The (01-1) face of AgBiP2S6 (P-1) (S-terminated, with S and 2 S beneath, from the bulk band edges) was studied in hybrid DFT (HSE06), where its ionization potential (IP) equals 6.44 eV.

The (101) face of chalcopyrite silver indium telluride (Ag-terminated, with Te and Ag beneath, from the bulk band edges) was studied in r2SCAN+rVV10, where its ionization potential (IP) equals 5.14 eV.

The (10-11) face of Ba7Pd(BO3)6 (R-3) (B-terminated, with O beneath, from the bulk band edges) was studied in hybrid DFT (HSE06), where its ionization potential (IP) equals 6.54 eV.

Within r2SCAN+U, the (010) surface of Sr4FeSbO8 (Cmmm) (ending in 2 O over 2 Sr, from the bulk band edges) is found to have an ionization potential (IP) of 3.74 eV.

Within hybrid DFT (HSE06), the (001) surface of Ag2CdSiSe3S (Cm) (ending in half a plane of Ag over 2 Se, from the bulk band edges) is found to have an ionization potential (IP) of 5.30 eV.

The (010) face of CsMn2V2O7Cl (Pma2) (terminated by a half-occupied layer of Mn2Cl2, with Cs beneath, from the bulk band edges) was studied in r2SCAN+U, where its ionization potential (IP) equals 5.80 eV.

Within r2SCAN+rVV10, the (001) face of Ba3AlAs3 (Cmce) (Ba-terminated, with 2 Ba beneath, from the bulk band edges) is found to have an ionization potential (IP) of 3.00 eV.

The (100) face of MgNbF6 (C2/m) (terminated by a half-occupied layer of F, with 2 F and MgNb beneath, from the bulk band edges) was studied in hybrid DFT (HSE06), where its ionization potential (IP) equals 6.43 eV.

The (001) face of Pr3NbO7 (Cmcm) (terminated by a half-occupied layer of PrNb, with 2 O beneath, from the bulk band edges) was studied in DFT (r2SCAN) (remark: 4f levels left out), where its ionization potential (IP) equals 5.59 eV.

The (0001) surface of Sc2S3 (R-3) (ending in half a plane of Sc over 3 S, from the bulk band edges) was studied in DFT (r2SCAN), where its ionization potential (IP) equals 4.47 eV.

The (001) surface of La2ZrS5 (Pnma) (ending in 3 S over S, Zr, La2S, La2S, Zr, S, 3 S and 2 S, from the bulk band edges) was studied in DFT (r2SCAN), where its ionization potential (IP) equals 5.92 eV.

The (20-1) face of RbSb2 (C2/m) (Sb-terminated, with Sb and Rb beneath, from the bulk band edges) was studied in r2SCAN+rVV10, where its ionization potential (IP) equals 4.58 eV.

The (010) face of CrO3 (chromium trioxide) (Ama2) (O-terminated, with O beneath, from the bulk band edges) was studied in r2SCAN+rVV10, where its ionization potential (IP) equals 8.73 eV.

The (101) face of BaMoO4 (barium molybdate) (I4_1/amd) (O-terminated, with Mo, O and 2 O beneath, from the bulk band edges) was studied in DFT (r2SCAN), where its ionization potential (IP) equals 9.00 eV.

The (100) face of rock-salt rubidium fluoride (RbF-terminated, with RbF beneath, from the bulk band edges) was studied in hybrid DFT (HSE06), where its ionization potential (IP) equals 7.20 eV.

The (11-20) surface of Co2Sn3Te3 (R-3) (ending in half a plane of Te over Sn3Te2, from the bulk band edges) was studied in DFT (r2SCAN), where its ionization potential (IP) equals 4.74 eV.